We ran HSE06 on S on C's site next to interstitial N in 4H-SiC [P63mc] (4H polytype, charge 0, spin 1/2, on the hexagonal site of C, about C1 symmetry, nucleus: Si with 4 C at 1.88 to 1.89 Å and 1 Si at 2.63 Å, 2.63 Å from the atom with the most spin) (remark: this charge is never the stable one; the isotropic part lacks core polarization) and found that its smallest-magnitude principal value of the ²⁹Si hyperfine tensor is 0.13 MHz, its middle principal silicon-29 HFC value by magnitude is 7.10 MHz and its silicon-29 hyperfine interaction along the principal axis of strongest coupling is 7.36 MHz.
We ran HSE06 on Sn on Si's site next to Te on Si's site in diamond cubic Si [Fd-3m] (charge +1, spin 1/2, about C3v symmetry, nucleus: Si with 4 Si at 2.35 to 2.36 Å, 5.74 Å from the atom with the most spin, mean of 3 alike) (remark: probably depends on the cell's size; the isotropic part lacks core polarization) and found that its smallest-magnitude principal value of the ²⁹Si hyperfine tensor is -17.8 MHz, its middle principal silicon-29 HFC value by magnitude is -18.0 MHz and its silicon-29 hyperfine interaction along the principal axis of strongest coupling is -18.6 MHz.
When a silicon–magnesium defect pair (Si_N–Mg_Si) in β-trisilicon tetranitride (charge -2, spin 1/2, on the N site with 3 Si at a mean 1.74 Å, about Cs symmetry, nucleus: Si with 3 N at 1.76 to 1.78 Å and 1 Si at 2.21 Å, 2.21 Å from the atom with the most spin, mean of 2 alike) is calculated with HSE06 (remark: the isotropic part lacks core polarization), the smallest-magnitude principal value of the ²⁹Si hyperfine tensor is 17.0 MHz, the middle principal silicon-29 HFC value by magnitude is 23.5 MHz and the silicon-29 hyperfine interaction along the principal axis of strongest coupling is 25.8 MHz.
We ran HSE06 on Os on Si's site in alpha-quartz SiO2 [P3221] (charge +2, spin 1, about C2 symmetry, nucleus: Si with 4 O at 1.58 to 1.72 Å, 3.27 Å from the atom with the most spin, mean of 2 alike) (remark: the ground state is unsure; the isotropic part lacks core polarization) and found that its smallest-magnitude principal value of the ²⁹Si hyperfine tensor is -2.95 MHz, its middle principal silicon-29 HFC value by magnitude is -3.02 MHz and its silicon-29 hyperfine interaction along the principal axis of strongest coupling is -5.76 MHz.